{"formula": "reaction C2* → 2 C* on Al/Co-terminated CoAl(110) precovered with 6.6 AlCl per nm²", "case": "0.91 nm² surface supercell", "xc": "RPBE//rev-vdW-DF2", "barrier height from the adsorbed reactant to the transition state [eV]": 2.48, "E_a,rev (from separately adsorbed products) [eV]": 2.40, "transition-state energy relative to that on the clean surface, both referenced to the gas phase [eV]": 1.27}
{"formula": "monoclinic HfO2", "case": "W incorporated on the Hf sublattice next to Sc incorporated on the Hf sublattice, charge +1, atom: Sc with 7 O at 2.04 to 2.30 Å, part of the defect", "xc": "HSE06 ΔSCF on r2SCAN geometries", "remark": "such values missed their lab check, which had only other elements", "Sc 2p XPS chemical shift vs. Sc on the Hf site (q = -1) [eV]": 0.61}
{"formula": "Ti on Al sites at the coincidence-matched bcc Ta(110)/NiAl(110) interface", "case": "interfacial solute density of one atom per 0.70 nm², 2:3 surface cells in coincidence at 0°, tantalum layer strained by 0.1% and 0.1%", "xc": "r²SCAN", "remark": "not checked against measurements; an idealized interface, with no sites tried inside the Ta; the conductor would break within itself first", "free-surface segregation energy (substitutional, bulk NiAl reference, solute on the NiAl fracture face, negative = binding) [eV]": -0.19}
{"formula": "SiH2Cl2 adsorbed on graphite(0001)", "case": "coverage 0.77 per nm², intact", "xc": "RPBE-D3//r2SCAN+rVV10", "remark": "not checked against measurements", "ΔE_ads (negative means binding) [eV]": -0.34}
{"formula": "bare AlN(10-10) surface", "case": "ordered monolayer of the phosphonic acid C6H7O3P (R-PO(OH)2 → RPO3H* + H*, R = phenyl, H* on a surface anion)", "xc": "r2SCAN+rVV10 on rev-vdW-DF2 geometries", "remark": "not checked against measurements; a small difference, which magnifies errors; at one density or more, protons moved, so the layer isn't quite the equation's product; at one density or more, the molecules pull a cation off the surface, and may etch it", "grafting energy per additional molecule between grafting densities of 3.24 and 4.32 nm⁻² (negative = favourable) [eV]": -3.4}
{"formula": "amorphous In-Ga-Zn oxide (In:Ga:Zn = 1:3:2)", "case": "Zn atom (neighbours O at 1.93, 1.94 and 2.05 Å; H at 1.62 Å; nearest metal Ga at 3.11 Å; 1.62 Å from the defect) at an O vacancy holding one H (charge -1; as H on metal; the missing O was bonded to 2 Ga and 1 Zn; nearest metals Ga at 1.5 Å, Ga at 1.7 Å, Zn at 2.3 Å, Ga at 3.2 Å and Ga at 3.3 Å)", "xc": "LAK on r2SCAN geometries", "remark": "such values missed their lab check; a learned potential made the glass; metals trap two of the electrons, and in HSE06 such forms are almost never as stable as charge +1", "⁶⁷Zn C_Q [MHz]": 23.8, "asymmetry η_Q of the quadrupole coupling tensor": 0.43}
{"formula": "wurtzite BeO", "sg": "P6_3mc", "case": "O monovacancy next to Li incorporated on the Be sublattice, minimum-energy configuration at every charge state", "xc": "HSE", "remark": "not checked against measurements", "Fermi level above E_V at which the stable charge state changes between +1 and 0, for a hydrostatic volume change of -1.5% [eV]": 4.516, "Fermi level above E_V at which the stable charge state changes between +1 and 0, for a hydrostatic volume change of +1.5% [eV]": 4.640, "(+1/0) charge transition level above the VBM at -2% biaxial strain in the (001) plane [eV]": 4.398, "(+1/0) charge transition level above the VBM at +2% biaxial strain in the (001) plane [eV]": 4.660, "ε(+1/0) − E_VBM for the lowest-energy orientation under [100] uniaxial stress at -1% strain [eV]": 4.558, "ε(+1/0) − E_VBM for the lowest-energy orientation under [100] uniaxial stress at +1% strain [eV]": 4.606}
{"formula": "gallium zinc oxide (amorphous, 2 Ga per 1 Zn)", "case": "O atom (bonded to 2 Ga and 1 Zn; 3.60 Å from the defect) at interstitial H (charge -1; as a hydroxyl; nearest metals Ga at 2.4 Å, Zn at 2.4 Å, Zn at 2.5 Å, Ga at 3.0 Å and Ga at 3.4 Å)", "xc": "r²SCAN", "remark": "not checked against measurements; a learned potential made the glass; metals trap two of the electrons; includes a lasting rearrangement of the glass; without the cell's charged background, about 0.2 eV higher per unit of positive charge; with the core hole its sign may differ", "O 1s binding energy shift without final-state effects, relative to the O average in the defect-free film [eV]": 0.04, "O 1s binding energy shift without final-state effects, relative to the same atom in the absence of the defect [eV]": -0.26}
{"formula": "pristine Mo(110)", "case": "O atom (in C14H20HfO; bonded to C and Hf) of reacted Hf(MeCp)2Me(OMe) (rearranged), 0.65 nm⁻² coverage", "xc": "PBEsol ΔSCF on r2SCAN+rVV10 geometries", "remark": "its lab check passed, but had no case like this; other products may be lower", "binding energy of the O 1s photoemission line (zero at the Fermi level, calibrated using one measured line) [eV]": 531.45}
{"formula": "thermally activated ALD of IrSi using IrH(PF3)4/SiH2Cl2 cycles on IrSi(011) terminated by silicon (cell edges b < a < c)", "case": "doses: 10 Pa for 2 s then 100 Pa for 10 s, with 5 s purges", "xc": "a mean-field microkinetic model on optB88-vdW//rev-vdW-DF2 (worse than guessing on published processes)", "remark": "this model missed its lab check; growth from the precursor alone may be false; some by-products' volatility is assumed; saturation is unsure, as dense layers rebuild the surface; no growth of IrSi; that may be false, as this functional puts deposition too far uphill", "net GPC (Ir, 400 °C) [atoms/nm²]": 0.0050}
{"formula": "gallium zinc oxide (amorphous, 1 Ga per 1 Zn)", "case": "12 O atoms (those within 4 Å of the defect) at an O vacancy (charge 0; the missing O was bonded to 2 Ga and 1 Zn; nearest metals Ga at 1.5 Å, Ga at 1.7 Å, Ga at 3.5 Å, Ga at 3.6 Å and Zn at 3.6 Å)", "xc": "r²SCAN", "remark": "not checked against measurements; a learned potential made the glass; includes a lasting rearrangement of the glass", "mean initial-state ΔE_B(O 1s) relative to the same atoms with no defect [eV]": -0.01}
{"formula": "amorphous In-Zn oxide (In:Zn = 5:1)", "case": "In atom (bonded to 6 O at 2.17 to 2.30 Å), defect-free, quenched sample 6", "xc": "HSE06 on r2SCAN geometries", "remark": "such values missed their lab check, which had only other elements; a learned potential made the glass", "indium-115 quadrupolar coupling C_Q [MHz]": 178}
{"formula": "cyclo[C(CHCH3)CHCHCHCH] on NiSi(010) with mixed Ni–Si termination (cell axes ordered b < a < c)", "xc": "rev-vdW-DF2", "remark": "this method missed its lab check", "binding energy to the surface (negative if bound) [eV]": -3.13, "ΔE_f [CH4(g)/H2(g) reference] [eV]": 5.15}
{"formula": "the second transition state in the aqueous cleavage of the Si-Si bond of SiH2(SiH3)-SiH3 (a cluster model of silicon) by HF", "case": "6 further explicit waters, etchant at 1 mol/L, associative path; at this point: Si-Si breaks and H transfer", "xc": "ωB97M-V/SMD//B3LYP-D4", "Wiberg bond index (WBI) for the Si-Si bond to the departing group": 0.14, "IAO charge on the central Si atom [e]": 0.84, "partial charge on the leaving silicon from intrinsic atomic orbital analysis [e]": -0.06}
{"formula": "monoclinic Ga2O3", "case": "H at an interstitial site next to Fe incorporated on the Ga sublattice, charge state 0, S = 2, Ga site with 6 O neighbors at 2.00 Å on average, approximate C1 symmetry", "xc": "PBEsol on HSE06 geometries", "N↑ − N↓ summed over all Fe atoms [electrons]": 3.64, "N↑ − N↓ summed over all Ga atoms [electrons]": -0.01, "N↑ − N↓ summed over all H atoms [electrons]": 0.01, "N↑ − N↓ summed over all O atoms [electrons]": 0.37}
{"formula": "gallium vacancy in the vicinity of the interface between a pseudomorphic Al0.5Ga0.5N layer and GaN(0001)", "case": "depth 1.6 Å in GaN, interface 2 = N-polar (000-1) GaN meeting Al0.5Ga0.5N, 4 N nearest neighbours", "xc": "HSE", "remark": "one site in one model; this method missed its lab check", "effective correlation energy U_eff at charge state -1 [eV]": 0.42, "effective correlation energy U_eff at charge state -2 [eV]": 0.46}
{"formula": "Sb substituted at the W position in non-crystalline W39Si23N38", "case": "site-averaged", "xc": "r²SCAN", "remark": "not checked against measurements; a learned potential made the glass; some hops differ from the host atom's; sites were chosen for an easy hop of the host's atom", "binding energy to a neighboring W vacancy (positive = attractive) [eV]": 0.62, "E_a(vacancy hop) − E_a(W self-hop), from barrier difference minus vacancy binding [eV]": -1.08}
{"formula": "V_C near the SiO2/4H-SiC(11-20) interface", "case": "4H-SiC region, 6.9 Å from interface no. 1, 4 Si in the site's first coordination shell", "xc": "HSE", "remark": "one site in one model; this method missed its lab check", "E_t − E_v (+1/0), a-SiO2 [eV]": 4.00, "trap depth below the conduction band of amorphous SiO2, +1/0 transition [eV]": 3.47, "position of the 0/-2 charge transition level relative to the valence-band maximum of 4H-SiC [eV]": 2.75, "ε(0/-2) relative to the conduction band minimum of 4H-SiC, measured downward [eV]": 0.39, "E_t − E_v (0/-2), a-SiO2 [eV]": 5.13, "trap depth below the conduction band of amorphous SiO2, 0/-2 transition [eV]": 2.35}
{"formula": "surface-hydroxylated (0001) α-Al2O3 (areal density of bridging OH = 15.3 nm⁻²)", "case": "C atom (in a molecule with no bond to the surface; bonded to 2 C and Si) of intact adsorbed SiPh(OMe)3, 0.73 nm⁻² coverage", "xc": "HSE06 ΔSCF on r2SCAN+rVV10 geometries", "remark": "not checked against measurements", "core-level C 1s binding-energy shift (relative to C bonded to 2 C and Si in gaseous SiPh(OMe)3) [eV]": -0.30}
{"formula": "GaP (F-43m) with a substitutional germanium concentration of 1.5×10²¹ cm⁻³ (6.25% of the gallium sublattice)", "case": "neutral dopants arranged periodically, fixed undoped r2SCAN cell, without spin-orbit interaction", "xc": "r²SCAN", "remark": "the same calculation in HSE06 missed its lab check; the sampled k-points may miss some valleys", "E_F − E_V [eV]": 1.927}
{"formula": "indium gallium oxide (amorphous, 1 In per 2 Ga)", "case": "O atom (bonded to 2 In and 2 Ga at 1.89 to 2.43 Å), pristine, quenched model 3", "xc": "r²SCAN", "remark": "such values missed their lab check; a learned potential made the glass; the sign means little, as η is near 1", "¹⁷O C_Q [MHz]": 2.16, "asymmetry η_Q of the quadrupole coupling tensor": 0.94}
{"formula": "gaseous NiMe2(tmeda)", "case": "name: dimethyl(tetramethylethylenediamine)nickel", "xc": "binary-encounter-Bethe (BEB) theory on Hartree-Fock orbitals with an ωB97M-V threshold", "remark": "not checked against measurements", "total electron impact ionisation cross-section at 50 eV [Å²]": 26.7, "total electron impact ionisation cross-section at 70 eV [Å²]": 29.0, "total electron impact ionisation cross-section at 100 eV [Å²]": 29.0, "total electron impact ionisation cross-section at 200 eV [Å²]": 24.1, "total electron impact ionisation cross-section at 500 eV [Å²]": 14.8, "total electron impact ionisation cross-section at 1000 eV [Å²]": 9.13}
{"formula": "a-SiO2 capped with 2.1 trimethylsiloxy and 2.1 OH groups per nm²", "case": "surface Si atom (bonded to O and 2 C, and to Cl of the adsorbate; 1.1 Å below the adsorbate-free surface's top heavy atom) beside reacted BCl3 (split into CH3BCl2 (with CH3 from the slab, with no bond to the surface) and Cl (on Si)), 0.69 nm⁻² coverage", "xc": "r2SCAN+rVV10", "remark": "one small patch, and a learned potential made the glass; the surface is metastable, as it has a lower form; other products may be lower", "length of the Si–O bond [Å]": 1.64, "shortest Si-C bond distance [Å]": 1.84, "maximum Si–C bond length [Å]": 1.85, "distance from surface Si to the bonded Cl atom of the adsorbate [Å]": 2.08}
{"formula": "amorphous In-Zn oxide (In:Zn = 1:5)", "case": "Zn atom (bonded to 4 O; 3.24 Å from the defect) at an O vacancy holding one H (charge +1; as H on metal; the missing O was bonded to 2 In and 2 Zn; nearest metals Zn at 1.9 Å, In at 2.2 Å, In at 2.4 Å, Zn at 2.7 Å and Zn at 3.6 Å)", "xc": "r²SCAN", "remark": "not checked against measurements; a learned potential made the glass; without the cell's charged background, about 0.2 eV higher per unit of positive charge; with the core hole its sign may differ", "Zn 1s binding energy shift without final-state effects, relative to the Zn average in the defect-free film [eV]": 0.21, "Zn 1s binding energy shift without final-state effects, relative to the same atom in the absence of the defect [eV]": -0.02}